Within r²SCAN+rVV10, MgSO3·5H2O (space group P1) (no spin) is found to have a calculated density of 1.97 g/cc and an atomization energy per atom of 3.86 eV atom⁻¹.

Li2ZnGeS4 (space group Pc) was studied in DFT-HSE06, where its calculated min. direct gap equals 4.04 eV. When Li2ZnGeS4 (Pc) is measured, the band gap is 3.49 eV (β, monoclinic).

LiCu2AsSe4 (space group I-4) was studied in r²SCAN+rVV10, where its calculated density equals 5.05 g/cc, its energy relative to competing phases equals 30 meV per atom and its atomization energy per atom equals 3.35 eV atom⁻¹.

Within DFT-r2SCAN, the strontium calcium magnesium nitride Sr2Ca2Mg7N8 (space group P3m1) is found to have a formation enthalpy of -0.84 eV atom⁻¹.

Within r²SCAN+U, the potassium bismuth iron oxide KBiFe2O5 (space group P3) is found to have a calculated density of 5.23 g/cc and an energy relative to competing phases of 79 meV per atom.

iron(II) oxide (space group C2/c) was studied in DFT-HSE06, where its formation enthalpy equals -1.53 eV atom⁻¹. Measurements on FeO (Fm-3m) find a formation enthalpy of -272 kJ/mol, or -1.41 eV/atom.

Within DFT-PBEsol, KNaF2 (space group Fd-3m) is found to have an average volume per atom of 15.4 Å^3/atom.

Within DD-r²SCANH, the scandium aluminum oxide Sc2Al4O9 (space group P-3c1) is found to have a calculated band-gap energy of 8.05 eV.

nickel oxyhydroxide (space group C2/c) was studied in DFT-r2SCAN, where its calculated density equals 4.54 g/cc, its energy relative to competing phases equals 6 meV per atom and its atomization energy per atom equals 4.23 eV atom⁻¹. When NiO(OH) (β) is measured, the density is 4.68 g/cm³.

Within DFT-r2SCAN, the barium rhodium selenide Ba3RhSe5 (space group P63/mcm) (no spin) is found to have an average volume per atom of 28.2 Å^3/atom.

Within PBE0, PbLuAgF6 (space group Imm2) is found to have an average volume per atom of 15.3 Å^3/atom.

Within DFT-PBE, Mn5O5(OH)3Br2 (space group Pm) is found to have a calculated density of 3.53 g/cc, an energy relative to competing phases of 48 meV per atom and an atomization energy per atom of 4.33 eV atom⁻¹.

Within r²SCAN+rVV10, the indium tantalum sulfide InTaS2 (space group P21/m) is found to have a magnetic moment of 0.00 μB per atom.

sodium orthoborate (space group Pmmn) was studied in DFT-HSE06, where its calculated band-gap energy equals 4.49 eV.

Within DFT-r2SCAN, Ti3B4C (space group P63/mmc) is found to have a formation enthalpy of -1.07 eV atom⁻¹.

Zr5Sn3 intermetallic (space group P63/mcm) was studied in DFT-r2SCAN, where its average volume per atom equals 22.8 Å^3/atom.

Rb5Lu(O2)4 (space group I-4) was studied in DFT-r2SCAN, where its r2SCAN electronic dielectric constant equals 2.60.

Within r²SCAN+U, Mn7S2Cl10 (space group C2/m) is found to have a formation enthalpy of -1.48 eV atom⁻¹.

Within DFT-r2SCAN, the nickel vanadium silicide Ni2VSi (space group Fm-3m) is found to have an average volume per atom of 11.3 Å^3/atom.

Within DFT-r2SCAN, Nb2FeCoB2 (space group Pmc21) (no spin) is found to have an incompressibility of 280 GPa.

Within DFT-r2SCAN, Ca2Pd3Ge (space group R-3m) is found to have an average volume per atom of 18.7 Å^3/atom.

the gadolinium iridium tin boride Gd2Ir5SnB2 (space group P4/mbm) was studied in DFT-r2SCAN, where its incompressibility equals 210 GPa.

Zr5GaSb3 (space group P63/mcm) was studied in DFT-r2SCAN, where its calculated band-gap energy equals 0.00 eV.

(C6O2Cl4)(Cl2) (space group C2/m) was studied in r²SCAN+D4, where its average volume per atom equals 19.3 Å^3/atom.

Within DFT-r2SCAN, the nickel zinc boride Ni9Zn7B4 (space group Cm) is found to have a formation enthalpy of -0.22 eV atom⁻¹.

the rubidium lanthanum sulfide RbLaS2 (space group R-3m) was studied in PBEsol, harmonic, where its lowest zone-centre optic phonon wavenumber calculated with PBEsol (negative when imaginary) equals 68 cm^-1, its highest zone-centre vibrational frequency in PBEsol neglecting LO–TO splitting equals 238 cm^-1, its lowest phonon frequency at cell-doubling q-points (PBEsol, negative if imaginary) equals 39 cm^-1, its PBEsol frequency of the most unstable phonon mode (negative, or 0 if no mode is unstable) equals 0 cm^-1, its highest phonon frequency calculated with PBEsol equals 279 cm^-1 and its mean vibrational frequency calculated with the PBEsol functional equals 142 cm^-1.

K2NaAu3Bi2 intermetallic (space group R3m) was studied in r²SCAN+rVV10, where its shear modulus equals 13 GPa and its Young's modulus equals 33 GPa.

Within DFT-PBE, Tb2CH2 (space group P-3m1) is found to have a calculated density of 7.71 g/cc, an energy relative to competing phases of 27 meV per atom and a DOS at EF of 0.08 per eV per atom.

the rubidium tin iodide Rb5Sn2I3 (space group C2) was studied in r²SCAN+rVV10, where its first-stage gravimetric iodine release capacity equals 36.4 %.

Within DFT-HSE06, the rubidium thallium fluoride RbTlF4 (space group P4/mmm) is found to have a magnetic moment of 0.00 μB per atom.

Within DFT-r2SCAN, RbBaBiHfO6 (space group F-43m) is found to have a magnetic moment of 0.00 μB per atom.

the titanium phosphide Ti4P3 (space group I-43d) was studied in DFT-r2SCAN, where its calculated density equals 4.64 g/cc, its energy relative to competing phases equals 39 meV per atom, its atomization energy per atom equals 5.37 eV atom⁻¹ and its DOS at EF equals 0.62 per eV per atom. In the lab, Ti4P3 (I-43d) shows a density of 4.615 g/cm³ (X-ray).